| Formula | Space group | Method | Optical absorption per unit volume of a small spherical particle in water between 400 and 700 nm [μm²/μm³] | Optical absorption per unit volume of a small spherical particle in water between 700 and 1350 nm [μm²/μm³] |
|---|---|---|---|---|
| Ga2 In1 Rh2 | P4/mbm | DFT-r2SCAN | 15 | 5.9 |